Computed values

## adsorbate-free amorphous HfO2, reaction HfCl4 → HfCl3* + Cl* at a full inhibitor layer of (dimethylamino)trimethylsilane (bound by SiMe3(NMe2) → SiC3H9* + C2H6N*; 0.8 per nm²), 1.19 nm² cell, gas at 10 Pa
transition-state theory on ωB97M-V//r²SCAN+rVV10 results
remark: not checked against measurements; from a constrained structure, not a true saddle; one patch of a glass that a learned potential made; the product can fall back, so it assumes a further step that takes 1 s; with estimated vibrations
log10 of the site-normalized net reaction rate in s⁻¹ at 150 °C, with competing channels neglected: 3.5
log10 of the site-normalized net reaction rate in s⁻¹ at 250 °C, with competing channels neglected: 2.9
log10 of the site-normalized net reaction rate in s⁻¹ at 350 °C, with competing channels neglected: 2.4

## methylated a-SiO2 (SiOCH model) with 2.8 Si-CH3 and 1.4 OH per nm², reaction O-H* + MoOF4 → O-MoF4(OH)*, 1.45 nm² cell, gas at 10 Pa
transition-state theory on optB88-vdW//r²SCAN+rVV10 results
remark: r2SCAN+rVV10 missed its lab check on sticking probabilities; a higher saddle may lie on the way; an unconfirmed saddle; one patch of a glass that a learned potential made; the product can fall back, so it assumes a further step that takes 1 s; the slab may have a lower form; with estimated vibrations
log10 of the site-normalized net reaction rate in s⁻¹ at 150 °C, with competing channels neglected: -9.0
log10 of the site-normalized net reaction rate in s⁻¹ at 250 °C, with competing channels neglected: -9.9
log10 of the site-normalized net reaction rate in s⁻¹ at 350 °C, with competing channels neglected: -10.5
log10 of the site-normalized net reaction rate in s⁻¹ at 450 °C, with competing channels neglected: -11.0

## amorphous Si3N4 film surface with NH2 and NH site densities of 4.3 and 4.3 nm⁻², respectively, reaction N-H* + AlCl3 → N-AlCl2* + HCl, 1.16 nm² cell, gas at 10 Pa
transition-state theory on rev-vdW-DF2//r²SCAN+rVV10 results
remark: this method missed its lab check on sticking probabilities; its edge-sharing tetrahedra may be unusually reactive; one patch of a glass that a learned potential made; the adsorbed by-product has given its proton to another atom; the slab has a lower form
log10 of the site-normalized net reaction rate in s⁻¹ at 150 °C, with competing channels neglected: -0.1
log10 of the site-normalized net reaction rate in s⁻¹ at 250 °C, with competing channels neglected: 2.5
log10 of the site-normalized net reaction rate in s⁻¹ at 350 °C, with competing channels neglected: 3.9
log10 of the site-normalized net reaction rate in s⁻¹ at 450 °C, with competing channels neglected: 4.2

## a-Al2O3 with an OH site density of 7.2 sites/nm², reaction O-H* + Mo(MeCp)(CO)2(NO) → O-Mo(CO)2(NO)* + MeCpH (Mo(MeCp)(CO)2(NO) = dicarbonyl(methylcyclopentadienyl)(nitrosyl)molybdenum) at a full inhibitor layer of acetylacetone (enol) (bound by Hacac + OH* → C5H7O2* + H2O; 3.6 per nm²), 1.11 nm² cell, gas at 10 Pa
transition-state theory on r²SCAN+rVV10 results
remark: not checked against measurements; a surface atom is drawn up, over an unknown barrier; an unconfirmed saddle; one patch of a glass that a learned potential made; the slab has a lower form; with estimated vibrations
log10 of the site-normalized net reaction rate in s⁻¹ at 150 °C, with competing channels neglected: -28.3
log10 of the site-normalized net reaction rate in s⁻¹ at 250 °C, with competing channels neglected: -23.4
log10 of the site-normalized net reaction rate in s⁻¹ at 350 °C, with competing channels neglected: -20.0

## clean Ru(0001) surface, reaction MoO2Cl2 → MoO2Cl* + Cl* at a full inhibitor layer of acetic acid (bound by AcOH → C2H3O2* + ½ H2; 7.6 per nm²), less one molecule per cell,, 1.57 nm² cell, gas at 10 Pa
transition-state theory on optB88-vdW//r²SCAN+rVV10 results
remark: not checked against measurements; from a constrained structure, not a true saddle; the adsorbed precursor is ionized, so this holds only at about one per cell; the product can fall back, so it assumes a further step that takes 1 s; the top may be a constrained point on the way into the layer; with estimated vibrations
log10 of the site-normalized net reaction rate in s⁻¹ at 250 °C, with competing channels neglected: -9.6
log10 of the site-normalized net reaction rate in s⁻¹ at 400 °C, with competing channels neglected: -10.5
log10 of the site-normalized net reaction rate in s⁻¹ at 550 °C, with competing channels neglected: -11.0

## amorphous WO3 slab with a surface OH density of 4.1 per nm², modeling the native oxide on tungsten, reaction Ru(tmm)(CO)3 → Ru(tmm)(CO)2* + CO (Ru(tmm)(CO)3 = tricarbonyl(trimethylenemethane)ruthenium) at a full inhibitor layer of (dimethylamino)trimethylsilane (bound by SiMe3(NMe2) + H* → SiC3H9* + C2H7N; 2.7 per nm²), less one molecule per cell,, 1.46 nm² cell, gas at 10 Pa
transition-state theory on HSE06-D3(BJ)//r²SCAN+rVV10 results
remark: not checked against measurements; an unconfirmed saddle; one patch of a glass that a learned potential made; with estimated vibrations
log10 of the site-normalized net reaction rate in s⁻¹ at 150 °C, with competing channels neglected: -11.9
log10 of the site-normalized net reaction rate in s⁻¹ at 250 °C, with competing channels neglected: -9.6
log10 of the site-normalized net reaction rate in s⁻¹ at 350 °C, with competing channels neglected: -8.0

## clean W(110) surface, reaction HfCl4 → HfCl3* + Cl* at a full inhibitor layer of isopropanol (bound by iPrOH → C3H7O* + ½ H2; 4.0 per nm²), 1.48 nm² cell, gas at 10 Pa
transition-state theory on rev-vdW-DF2//r²SCAN+rVV10 results
remark: not checked against measurements; from a constrained structure, not a true saddle; the inhibitors move aside, over an unknown barrier; the product can fall back, so it assumes a further step that takes 1 s; the top may be a constrained point on the way into the layer; with estimated vibrations
log10 of the site-normalized net reaction rate in s⁻¹ at 150 °C, with competing channels neglected: -10.5
log10 of the site-normalized net reaction rate in s⁻¹ at 250 °C, with competing channels neglected: -8.6
log10 of the site-normalized net reaction rate in s⁻¹ at 350 °C, with competing channels neglected: -8.6

## TiN(100) (clean surface), reaction HCOOH → CHO2* + H* (by C-H scission, on the surface's metal atoms), 1.16 nm² cell, gas at 10 Pa
transition-state theory on rev-vdW-DF2//r²SCAN+rVV10 results
remark: this method missed its lab check on sticking probabilities; assumes that the H is carried off; with estimated vibrations
log10 of the site-normalized net reaction rate in s⁻¹ at 150 °C, with competing channels neglected: -2.2
log10 of the site-normalized net reaction rate in s⁻¹ at 250 °C, with competing channels neglected: -1.7
log10 of the site-normalized net reaction rate in s⁻¹ at 350 °C, with competing channels neglected: -1.5
log10 of the site-normalized net reaction rate in s⁻¹ at 450 °C, with competing channels neglected: -1.2